First-principles data

## BCT-OZn, ε_[001] = +0.8%, uniaxial
PET-OMAD-S (machine-learned potential) results
energy relative to the unstrained cell: 0.289 meV/atom
uniaxial stress, positive in tension: 0.960 GPa

## infinite-layer LaNiO2, -1.6% (001) biaxial strain
r²SCAN results
remark: doubtful
energy relative to the unstrained cell: 7.968 meV/atom
mean in-plane stress, positive in tension: -6.393 GPa

## BaO8Si2Sr2Zn (space group P-3m1), (11-20) plane strained biaxially by -2.25%, remaining dimensions unchanged
rigid-ion Morse (force field) results
energy relative to the unstrained cell: 10.76 meV/atom
mean in-plane stress, positive in tension: -6.122 GPa

## Ba4SrTe5 (space group R-3m), ε_[0001] = +3.6%, uniaxial
SevenNet-0 (machine-learned potential) results
energy relative to the unstrained cell: 4.114 meV/atom
uniaxial stress, positive in tension: 0.936 GPa

## cubic TeZn, ε_[110] = -2.4%, uniaxial
CHGNet 0.3.0+D3(BJ) (machine-learned potential) results
energy relative to the unstrained cell: 0.693 meV/atom
uniaxial stress, positive in tension: -0.379 GPa

## LaCuO2 (space group P63/mmc), +0.5% biaxial strain in the (0001) plane
PBEsol+D3(BJ) results
energy relative to the unstrained cell: 0.400 meV/atom
mean in-plane stress, positive in tension: 0.886 GPa

## TiSiO4 (space group I-4), +2% biaxial strain in the (001) plane, other dimensions held
SevenNet-0 (machine-learned potential) results
energy relative to the unstrained cell: 12.28 meV/atom
mean in-plane stress, positive in tension: 4.524 GPa

## Au2CaMg (space group P4/mmm), +1.2% [100]/[001] shear strain
PET-MAD-S 1.6 (machine-learned potential) results
energy relative to the unstrained cell: 0.287 meV/atom
shear stress: 0.375 GPa

## CuHgNaSe4Sn (space group I-4), (110) plane strained biaxially by +2.4%, remaining dimensions unchanged
SevenNet-0 (machine-learned potential) results
energy relative to the unstrained cell: 8.163 meV/atom
mean in-plane stress, positive in tension: 1.818 GPa

## Sn3Ge8Pb (space group P3m1), -2.25% biaxial strain in the (11-20) plane
r2SCAN+rVV10 results
energy relative to the unstrained cell: 11.63 meV/atom
mean in-plane stress, positive in tension: -2.981 GPa

## AsNb (space group I41md), +1% (110) biaxial strain
CHGNet 0.3.0 (machine-learned potential) results
energy relative to the unstrained cell: 1.573 meV/atom
mean in-plane stress, positive in tension: 1.310 GPa

## rhombohedral MoS2, -2.4% (0001) biaxial strain
r2SCAN+D3(BJ) results
energy relative to the unstrained cell: 20.02 meV/atom
mean in-plane stress, positive in tension: -7.579 GPa

## Ruddlesden–Popper O7Sr3Ti2 (space group I4/mmm), -1.6% (001) biaxial strain
GGA-PBEsol results
energy relative to the unstrained cell: 6.727 meV/atom
mean in-plane stress, positive in tension: -5.487 GPa

## zinc-blende AsGa, (110) plane strained biaxially by +2%, remaining dimensions unchanged
GGA-PBEsol results
energy relative to the unstrained cell: 9.119 meV/atom
mean in-plane stress, positive in tension: 3.103 GPa

## CoPt3 (space group C2/m), +3.6% (001) biaxial strain
PET-OMat-S (machine-learned potential) results
energy relative to the unstrained cell: 32.07 meV/atom
mean in-plane stress, positive in tension: 9.159 GPa

## 2H-CuO2Sc (space group P63/mmc), ε_[0001] = +1%, uniaxial
GGA-PBEsol results
energy relative to the unstrained cell: 1.207 meV/atom
uniaxial stress, positive in tension: 3.101 GPa

## CaIn2PbBr6 (space group R3), -1.5% uniaxial strain along [0001]
r2SCAN+SOC results
energy relative to the unstrained cell: 0.232 meV/atom
uniaxial stress, positive in tension: -0.134 GPa

## AlCNSi (space group P3m1), +3% (11-20) biaxial strain
r²SCAN results
energy relative to the unstrained cell: 28.16 meV/atom
mean in-plane stress, positive in tension: 14.14 GPa

## hexagonal CrSi2, ε_[0001] = -1.2%, uniaxial
PET-OMAD-S+D3(BJ) (machine-learned potential) results
energy relative to the unstrained cell: 1.893 meV/atom
uniaxial stress, positive in tension: -4.504 GPa

## wurtzite CSi, +4.5% [1-100]/[11-20] shear strain
GFN1-xTB (tight binding) results
energy relative to the unstrained cell: 9.815 meV/atom
shear stress: 6.173 GPa

## O4SiSn (space group I-4), -3.6% [100] uniaxial strain, lateral dimensions fixed
r²SCAN results
energy relative to the unstrained cell: 4.116 meV/atom
uniaxial stress, positive in tension: -1.638 GPa

## CuAlTe2 (space group I-42d), +1.5% biaxial strain in the (100) plane
r²SCAN results
energy relative to the unstrained cell: 2.810 meV/atom
mean in-plane stress, positive in tension: 1.079 GPa

## gamma-NOTa, -1.2% (100) biaxial strain
GGA-PBEsol results
energy relative to the unstrained cell: 4.255 meV/atom
mean in-plane stress, positive in tension: -4.221 GPa

## Ag3PS4 (space group Pmn21), +0.5% biaxial strain in the (100) plane
PET-MAD-S 1.6 (machine-learned potential) results
energy relative to the unstrained cell: 0.277 meV/atom
mean in-plane stress, positive in tension: 0.410 GPa